Computed values

When sodium trioxovanadate(V) in R3c, no. 161 is calculated with at 0 K, LDA, the largest clamped Pockels coefficient r is 25.79 pm/V, the largest clamped n³r is 369.8 pm/V and the largest clamped n³r over the permittivity along the field is 21.00 pm/V.